Simulation summary

Q: What does BEEF-vdW give for Ga substituting for Ta (site 1 of 3) in TaSe2 [P-6m2] (25% Ga)?
A: The density of states within about 0.4 eV of the Fermi level is 0.646 states/eV per atom.

Q: What does PET-OMat-S (machine-learned potential) give for Ti2V2W3 [#166]?
A: The energy of formation is 0.0 eV/atom.

Task: estimate the PBEsol result for Rb2Al2SeS3 [#1].
Answer: volume 29 Å³/atom

Task: estimate the r2SCAN result for BeCN2 (110) [#122] (film 10.9 angstroms in thickness).
Answer: ionization energy 6.8 eV

Q: What does r2SCAN give for La2Ni3P4 [#115]?
A: The lattice constant a is 4.031 Å and the lattice constant c is 9.231 Å.

Task: estimate the r2SCAN result for indium incorporated on the lead sublattice (5-fold site) in Pb3CdS4 [#44] (1 out of 9) (remark: doubtful: the moment doesn't fit the electron count, so bands are partly filled on this k-mesh).
Answer: net spin moment of the cell 0.854 μB and largest spin moment on one atom 0.179 μB

Task: estimate the PBEsol result for Ga2GeSe (110) [#122] (film 8.1 angstroms in thickness).
Answer: surface energy 0.6 J/m2

Q: What does r2SCAN give for Ag2InGaGeO6 [#5]?
A: The density is 6.297 g/cm³, the mean distance to the nearest neighbour is 1.978 Å, the lattice constant a is 5.259 Å, the lattice constant b is 9.144 Å, the lattice constant c is 6.324 Å and the β of the conventional cell is 99.42 °.

Q: What does r2SCAN give for Y5PtAu4 (101) [#123] (film 10.4 angstroms in thickness)?
A: The surface energy is 1.3 J/m2.

As measured, PbMoO4 (I41/a) has a shear modulus of 24.45 GPa (298 K, Hill average from single-crystal elastic constants, ultrasonic pulse), a Young's modulus of 66 GPa, a C11 of 109.2 GPa (single crystal), a C12 of 68.3 GPa (single crystal), a C13 of 51 GPa (wulfenite, single crystal, 298 K) and a C33 of 91.7 GPa (single crystal).
Q: What does r2SCAN give for wulfenite (lead(II) molybdate) [#88]?
A: The shear modulus (Hill average) is 26.99 GPa, the Young's modulus (Hill average) is 72.39 GPa, the elastic constant C11 is 114.6 GPa, the elastic constant C12 is 70.96 GPa, the elastic constant C13 is 54.66 GPa and the elastic constant C33 is 99.77 GPa.

Task: estimate the HSE06 result for YLuSb2O8 [#5].
Answer: bulk modulus 159 GPa

Task: estimate the r2SCAN result for Al substituting for Fe in MnFe [P-6m2] (1 in 18).
Answer: lattice constant a 2.451 Å, lattice constant c 3.928 Å, mean distance from the doped site to its 12 nearest neighbours 2.496 Å and change in volume per atom 1.059 %

Q: What does PET-MAD-S 1.6 (machine-learned potential) give for a neutral lanthanum vacancy in BaLaAl2Ge2 [#164] (54 atoms per supercell, pure elements as reference)?
A: The defect formation energy is 3.5 eV.

Task: estimate the r2SCAN result for Fe3Ge2 (10-11) [#166] (film 12.5 angstroms in thickness) (remark: doubtful).
Answer: surface energy 1.4 J/m2

Q: What does rev-vdW-DF2 give for VMnFeAl (110) [#216] (film 8.0 angstroms in thickness) (remark: doubtful: it includes the strain energy of another functional's geometry)?
A: The surface energy is 3.0 J/m2.

Q: What does HSE06 give for SrVZnF6 (11-20) [#149] (film 8.1 angstroms in thickness)?
A: The surface energy is 0.6 J/m2.